amorphous oxide with a metal composition of In:Ga:Zn = 1:1:4, Zn atom (bonded to 3 O; to 4 O without the defect; 1.82 Å from the defect) at an O vacancy (charge 0; the missing O was bonded to 4 Zn; nearest metals Zn at 1.6 Å, Zn at 1.7 Å, Zn at 1.8 Å, Zn at 1.8 Å and Ga at 3.5 Å); HSE06 on r²SCAN geometries (remark: such values missed their lab check; a learned potential made the glass); QCC C_Q for Zn-67 15.1 MHz
amorphous indium-zinc oxide (1:2 In:Zn), Zn atom (bonded to 4 O at 1.96 to 2.01 Å) (the lower in coupling of 2 such), defect-free quenched configuration #6; r²SCAN with semicore states (remark: such values missed their lab check; a learned potential made the glass); QCC C_Q for Zn-67 -11.1 MHz
amorphous gallium-zinc oxide (1:1 Ga:Zn), Zn atom (bonded to 4 O; 3.33 Å from the defect) at an O vacancy holding one H (charge -1; as H on metal; the missing O was bonded to 1 Ga and 3 Zn; nearest metals Zn at 1.7 Å, Ga at 1.7 Å, Zn at 1.8 Å, Zn at 2.1 Å and Zn at 3.7 Å); r2SCAN (remark: such values missed their lab check; a learned potential made the glass; it may ionize in a larger cell; metals trap two of the electrons); QCC C_Q for Zn-67 -21.0 MHz; η_Q 0.86
amorphous oxide with a metal composition of In:Ga:Zn = 2:1:3, Zn atom (bonded to 4 O; 2.45 Å from the defect) at interstitial H (charge -1; as a hydroxyl; nearest metals Zn at 2.4 Å, Zn at 2.5 Å, Ga at 2.5 Å, In at 2.8 Å and Ga at 3.0 Å); r2SCAN (remark: such values missed their lab check; a learned potential made the glass; metals trap two of the electrons, and in HSE06 such forms are almost never as stable as charge +1; includes a lasting rearrangement of the glass); QCC C_Q for Zn-67 36.4 MHz; η_Q 0.55